formula, symmetry, system, method, remark, result
rutile germanium(IV) oxide, -, "complex formed by O-site N and O-site N (N_O–N_O), lowest-energy configuration for each charge state", r2SCAN meta-GGA, its two charges lie on unlike sites or axes; not checked against measurements, transition level (2+/0) above Ev 0.40 eV; linear pressure coefficient of ε(+2/0) − E_VBM -25 meV/GPa; ∂(E_CBM − ε(+2/0))/∂P 76 meV/GPa
AlN(10-10) with all Al on-top sites singly occupied by OH and all N on-top sites by H, -, "band of the bend of OH bonded to Al (mixed with the Al-O stretch of OH bonded to Al; 3 modes per cell) at the reacting site before the step O-H* + SiMe3(NMe2) → O-SiMe3* + HNMe2, in-plane cell area of 0.9 nm²", rev-vdW-DF2, not checked against measurements, "infrared intensity I⊥ (per cell, field perpendicular to the surface plane) 52 km/mol"
adsorbate-free Pd(111) surface, -, "ordered monolayer of the phosphonic acid C12H27O3P (R-PO(OH)2 → RPO3H* + ½ H2, R = dodecyl), surface density 3.81 molecules per nm², 1 in each cell", rev-vdW-DF2, this kind of calculation missed its lab check; r2SCAN+rVV10's magnetism here may be an artefact; such changes were mostly too negative, work function shift ΔΦ on coating -1.21 eV
β-Si3N4 (0001) surface without adsorbates, -, "surface Si atom (bonded to 3 N, and to O of the adsorbate; 0.3 Å below the adsorbate-free surface's top heavy atom; Si-N 1.61 to 1.81 Å, Si-adsorbate O 1.78 Å) beside intact adsorbed CO2, coverage 0.67 × 10¹⁴ cm⁻²", HSE06 ΔSCF on r2SCAN+rVV10 geometries, "its lab check passed, but had no case like this; the surface is metastable, as it has a lower form", "Si 2p3/2 binding energy (referenced to the vacuum level of the adsorbate-free surface, calibrated to one measured line) 107.36 eV; Si 2p3/2 core-level shift with respect to the substrate line 0.55 eV"
nickel monoaluminide, #221, "cleavage through a sheet of Al on Ni sites in the (110) plane, areal density 2.16 Al nm⁻² (1 in every 4 primitive cells of the plane), uncharged cell, interlayer spacing at the cut 2.02 Å, Ni and Al exposed on both surfaces", r2SCAN meta-GGA, not checked against measurements, "relaxed ΔW_sep per Al atom (bulk-to-surface E_seg, negative if embrittling) -1.25 eV; relative change in relaxed W_sep vs. the pure crystal -12.2 %; relaxed W_sep (total for the two surfaces) 3.12 J/m²"
Mo(211) + 4.1 N/nm² (adsorbed on the bare surface), -, "removal of one surface atom as Mo(g), surface area of 0.97 nm² per cell", r2SCAN+rVV10, "not checked against measurements; a rebuilt layer, which a real surface needn't reach; an upper bound; r2SCAN+rVV10's magnetism here may be an artefact", "lowest removal energy found among the sites, with any ligands supplied by the surface 6.69 eV"
Al2O3 on Al0.25Ga0.75N(0001), -, added O atom (bonded to 1 Al at 1.81 Å and 2 Ga at 1.93 to 1.94 Å; 1.2 Å into the Al0.25Ga0.75N from the interface at the N face (000-1) of Al0.25Ga0.75N) at an N dangling bond (backed by two Ga and one Al) with O in place of the N (charge 0; 1.2 Å into the Al0.25Ga0.75N from the interface at the N face (000-1) of Al0.25Ga0.75N) in a stack, HSE06 hybrid DFT, one small model of the interface; the glass has partly ordered, ground-state intrinsic atomic orbital (IAO) charge on the oxygen atom -0.79 e
amorphous In-Ga-Zn oxide (In:Ga:Zn = 1:3:6), -, "Zn atom (bonded to 4 O and 1 H; to 4 O without the defect; 2.02 Å from the defect) at an O vacancy holding one H (charge -1; as H on metal; the missing O was bonded to 1 Ga and 3 Zn; nearest metals Ga at 1.8 Å, Zn at 2.0 Å, Zn at 2.0 Å, Zn at 2.6 Å and In at 3.3 Å)", r2SCAN meta-GGA, "not checked against measurements; a learned potential made the glass; it may ionize in a larger cell; metals trap two of the electrons, and in HSE06 such forms are almost never as stable as charge +1; without the cell's charged background, about 0.2 eV higher per unit of positive charge; with the core hole its sign may differ", "ΔEB(Zn 1s, initial state) with respect to the pristine-film Zn average 0.23 eV; initial-state ΔBE(Zn 1s) vs. the same atom without the defect 0.00 eV"
amorphous In-Zn-O with In:Zn = 1:1, -, "O atom (neighbours Zn at 1.90 Å (which has 4 O), Zn at 1.98 Å (4 O), Zn at 2.00 Å (4 O), In at 2.13 Å (5 O)), no defects, quench #7", r2SCAN meta-GGA, not checked against measurements; a learned potential made the glass, "ΔEB(O 1s, initial state) with respect to the pristine-film O average -0.09 eV"
4H-carborundum, #186, "complex formed by C-site B and a vacant C site (B_C–Va_C), C(k) and C(k) sites, total magnetization 1 μ_B (q = 0) and 0 μ_B (q = -1)", DD-r2SCAN, a lower electronic state was found; such values missed their lab check, "relaxation energy in charge state 0, from the equilibrium geometry of charge state -1 0.72 eV; Huang-Rhys parameter for charge state 0, from the relaxed geometry of charge state -1 17; ħω_eff, charge state q = 0, along the 0/-1 configuration coordinate 38 meV; relaxation energy in charge state -1, from the equilibrium geometry of charge state 0 0.71 eV; Huang-Rhys parameter for charge state -1, from the relaxed geometry of charge state 0 16; ħω_eff, charge state q = -1, along the 0/-1 configuration coordinate 41 meV"
amorphous In-Zn-O with In:Zn = 1:3, -, "In atom (with a share of the trapped electrons; neighbours O at 2.12, 2.18, 2.28 and 2.30 Å; nearest metal Zn at 2.86 Å; 1.71 Å from the defect) at an O vacancy with one H 2.4 Å away (charge -1; as H on metal; the missing O was bonded to 1 In and 3 Zn; the metals nearest to the vacant site are In at 1.7 Å, Zn at 1.8 Å, Zn at 2.0 Å, Zn at 2.3 Å and In at 3.3 Å)", r2SCAN meta-GGA, "not checked against measurements; a learned potential made the glass; it may ionize in a larger cell; metals trap two of the electrons, and in HSE06 such forms are almost never as stable as charge +1; without the cell's charged background, about 0.2 eV higher per unit of positive charge; with the core hole its sign may differ", "ΔEB(In 1s, initial state) with respect to the pristine-film In average -0.23 eV; initial-state ΔBE(In 1s) vs. the same atom without the defect 0.31 eV"
SiO2 film on the Si(001) substrate, -, "O atom (bonded to 2 Si at 1.59 to 1.65 Å with an angle of 168°; 3.1 Å from the defect's centre; 1.0 Å into the Si from the interface) at a Si dangling bond (backed by three Si, a model of the Pb1 centre) with added O (charge +1; 0.8 Å into the Si from the interface) in a stack", HSE06 hybrid DFT, one small model of the interface; the defect has rebonded away from its first site, ground-state intrinsic atomic orbital (IAO) charge on the oxygen atom -0.91 e
amorphous In-Ga-Zn-O (In:Ga:Zn = 1:2:1), -, "O atom (bonded to 1 In, 1 Ga and 2 Zn; 3.52 Å from the defect) at an O vacancy (charge 0; the missing O was bonded to 2 Ga and 2 Zn; nearest metals Ga at 1.3 Å, Zn at 1.8 Å, Zn at 2.0 Å, Ga at 2.4 Å and Ga at 3.2 Å)", r2SCAN meta-GGA, such values missed their lab check; a learned potential made the glass; includes a lasting rearrangement of the glass, ¹⁷O NMR quadrupolar coupling parameter C_Q 2.15 MHz; electric field gradient asymmetry parameter 0.13
amorphous In-Ga-Zn oxide (In:Ga:Zn = 2:3:1), -, "In atom (with a share of the trapped electrons; neighbours O at 2.06, 2.14 and 2.15 Å; nearest metal In at 2.84 Å; 1.44 Å from the defect) at an O vacancy (charge 0; the missing O was bonded to 3 In; nearest metals In at 1.4 Å, In at 2.1 Å, In at 2.2 Å, Ga at 3.1 Å and Zn at 3.3 Å)", LAK ΔSCF on r2SCAN geometries, not checked against measurements; a learned potential made the glass, In 3d binding energy relative to the average for indium in the defect-free film -0.60 eV
amorphous In-Ga-Zn-O (In:Ga:Zn = 2:1:3), -, "O atom (bonded to 1 In, 1 Ga and 2 Zn; 2.53 Å from the defect) at interstitial H (charge -1; as H on metal; nearest metals Zn at 1.7 Å, Ga at 1.8 Å, In at 2.6 Å, Ga at 3.0 Å and Zn at 3.0 Å)", HSE06 on r2SCAN geometries, such values missed their lab check; a learned potential made the glass; usually not the lowest form at this charge, ¹⁷O NMR quadrupolar coupling parameter C_Q -2.43 MHz
"CF2 adsorbed on GaN(10-10), with one NH2 on each top Ga and one H on each top N", -, "coverage 1.01 per nm², reacted: CH2NF2 (with NH2 from the surface, on Ga)", r2SCAN+rVV10, not checked against measurements; other products may be lower, "adsorption energy with surface reaction, referenced to the gas-phase molecule (exothermic negative) -2.35 eV"
InAlP2 (P-4m2) at a substitutional Ge doping level of 1.4×10²¹/cm³ (12.5% of In positions), -, "ordered alloy phase, periodic dopants in the neutral charge state, undoped r2SCAN lattice vectors, spin-orbit effects omitted", TASK on r2SCAN geometries, not checked against measurements; the band edge that is followed isn't the host's outermost in this method, "computed Eg(doped) − Eg(undoped), taken between host-like band edges -0.066 eV"
free-standing 4-cation-layer (0001) slab of hexagonal P-3m1 La2O3, -, "2×2, 1 × (3 O → 2 N) exchanges per face per 53 Å² cell, cell for indices 3.9 × 3.9 × 6.1 Å", r2SCAN+rVV10, not checked against measurements, "relative change in interlayer spacing from the bulk value for cation layers 1 and 2 (layer 1 at the surface, mean of the two faces) 0.1 %; relative change in interlayer spacing from the bulk value for cation layers 2 and 3 (layer 1 at the surface, mean of the two faces) 0.8 %"
reaction Ru(dmbd)(CO)3* → Ru(dmbd)(CO)2* + CO* on Al-terminated RuAl(100) precovered with 6.2 CH3 per nm², -, "1.61 nm² cell, dmbd: 2,3-dimethylbutadiene", optB88-vdW//rev-vdW-DF2, "the same calculation in rev-vdW-DF2 missed its lab check on clean surfaces' barriers; the barrier may be too high, as the path starts above the reactants' lowest state; a lower path may have been missed; DFT didn't follow the whole path", reaction barrier measured from the adsorbed reactant 1.34 eV; apparent activation energy relative to the gas-phase reactant 0.47 eV
bare W(110) slab, -, "C atom (bonded to H and 2 C, and to 2 W of the surface) of intact adsorbed tricarbonyl(1,3-cyclohexadiene)ruthenium, coverage 0.88 × 10¹⁴ cm⁻²", r2SCAN ΔSCF on r2SCAN+rVV10 geometries, "not checked against measurements; partly dissociated, with a bond stretched by over 18%", "core-level C 1s binding-energy shift (relative to C bonded to H, 2 C and Ru in gaseous Ru(chd)(CO)3, 1.41, 1.43 and 2.19 Å from its heavy neighbours, after adding the adsorbate-free surface's work function) -1.56 eV; initial-state part of the C 1s shift (relative to C bonded to H, 2 C and Ru in gaseous Ru(chd)(CO)3, 1.41, 1.43 and 2.19 Å from its heavy neighbours, after adding the adsorbate-free surface's work function) 1.03 eV; final-state (screening) part of the C 1s shift (relative to C bonded to H, 2 C and Ru in gaseous Ru(chd)(CO)3, 1.41, 1.43 and 2.19 Å from its heavy neighbours, after adding the adsorbate-free surface's work function) -2.59 eV"
monoclinic hafnium(IV) oxide, #14, "complex formed by a vacant Hf site and the H interstitial (Va_Hf–H_i), spin-polarized, total moment 1 μB at charge state 0 and 0 μB at charge state -1", HISS, such values missed their lab check, vertical photoluminescence energy for electron capture at charge 0 2.62 eV; vertical optical transition energy for electron ionization at q = -1 5.98 eV
"freestanding ZrO2 membrane with (101) faces and 6 cation layers, derived from the tetragonal P42/nmc polymorph", -, "indices referred to a 3.6 × 3.6 × 5.2 Å cell, clean surfaces, 2 Ga substituting for Zr and 1 O vacancy per 45 Å² surface cell, dopants in the top cation layer", r2SCAN+rVV10, this method missed its lab check; the doped film is only metastable with the dopants in the middle, "E(Ga at site) − E(Ga at mid-film), negative if favorable -0.625 eV per Ga"
In at the (11-22)[1-100] symmetric tilt grain boundary of hcp Ru, -, areal solute density 1/0.95 nm⁻², DFT (PBEsol), the same calculation in r2SCAN missed its lab check, solute segregation energy to the lowest-energy site from a substitutional site in bulk Ru (negative if bound) -0.62 eV
intermetallic Ru2Al3, #139, "free-standing 0.77 nm diameter [110] nanowire, Al9Ru6 per period, 15 atoms in total", PBEsol + non-self-consistent spin-orbit coupling on rescaled r2SCAN geometries, -, N(EF) 0.496 states/(eV atom)
interstitial O near the interface of HfO2/SiO2 on Si0.5Ge0.5(001) strained to Si, -, "0.8 Å into the amorphous SiO2 from interface 1, the upper (001) face of Si0.5Ge0.5 against SiO2, bonded to 2 Si at charge 0, bonded to 2 Si at charge -2", HISS, one site in one model; one charge is only metastable; includes a wider rearrangement of the stack; its rebonding leaves an atom further out short of a bond; not converged with the cell's size; its depth differs with its charge; the same calculation in HSE06 missed its lab check, Fermi level position above the Si0.5Ge0.5 VBM where the stable charge state changes between -1 and -2 1.12 eV
elemental rhodium, #225, "kink in the A step (close-packed, with a square microfacet) on the (111) surface, kinked (659) surface without reconstruction, kink separation 9.3 Å, terraces of width 8.8 Å, 6-coordinate rhodium atom counting bonds up to 3.20 Å", DFT (PBEsol), -, "displacement u⊥ from the bulk lattice site (normal to the vicinal plane, positive outwards) -0.15 Å; average relative bond-length change Δd/d_bulk -2.9 %; centroid of the occupied d-projected DOS with respect to EF -2.23 eV"
α-cristobalite SiO2(101) with 4.9 single silanols per nm², -, "band of the antisymmetric deformation of CH3 bonded to two Al (2 modes per cell) at the reacting site after the step O-SiMe3* + Al2Me6 → O-Al2Me5* + SiMe4 (earlier: SiMe3(NMe2) binds at O-H and loses NMe2 as HNMe2), 1.6 nm² cell", r2SCAN+rVV10, not checked against measurements; the product may have lower forms, "infrared intensity I⊥ (per cell, field perpendicular to the surface plane) 0.3 km/mol"
amorphous In-Ga-O with In:Ga = 1:2, -, "Ga atom (bonded to 4 O; to 5 O without the defect; 2.58 Å from the defect) at an O vacancy (charge 0; the missing O was bonded to 1 In and 2 Ga; nearest metals Ga at 1.2 Å, In at 2.2 Å, Ga at 2.6 Å, Ga at 2.8 Å and Ga at 3.5 Å)", r2SCAN meta-GGA, not checked against measurements; a learned potential made the glass; with the core hole its sign may differ, "ΔEB(Ga 1s, initial state) with respect to the pristine-film Ga average 0.25 eV; initial-state ΔBE(Ga 1s) vs. the same atom without the defect 0.39 eV"
the aqueous reaction H2O2 + Ge(OH)3(NHGeH3) → Ge(OH)3(OOH) + GeH3(NH2), -, "undissociated molecules at 1 mol/L in pure water, no explicit solvent", r2SCAN-D4/SMD//B3LYP-D4, checked against only a few measurements, reaction free energy at 25 °C -0.6 kJ mol⁻¹
WO3Cl2³⁻ ion in water solution, -, "doublet, trigonal-bipyramidal", B3LYP-D4/C-PCM with no outer waters, -, zero-point vibrational energy 22.7 kJ mol⁻¹; co-ordination number of the tungsten centre 5
baddeleyite (zirconium(IV) oxide), -, "O-site Te (Te_O), charge +1, spin 1/2, on the O site with 3 Zr at a mean 2.09 Å, about C1 symmetry, nucleus: O with 3 Zr at 2.07 to 2.22 Å, 3.03 Å from the atom with the most spin", HSE06 hybrid DFT, this charge is never the stable one, l = 1 component of the spin population in the atom's PAW sphere 0.012 electrons
indium gallium zinc oxide, #10, "complex formed by In-site W and a vacant Zn site (W_In–Va_Zn), Ga and Zn ordered in rows, charge 0, spin 1/2, on the In site with 6 O at a mean 2.19 Å, about C1 symmetry, nucleus: In with 6 O at 2.15 to 2.23 Å, 3.34 Å from the atom with the most spin", r2SCAN on HSE06 geometries, sensitive to the k-mesh; the isotropic part lacks core polarization, A_iso(¹¹⁵In) 540 MHz; anisotropic ¹¹⁵In hyperfine interaction constant b (A∥ = a + 2b) 4.22 MHz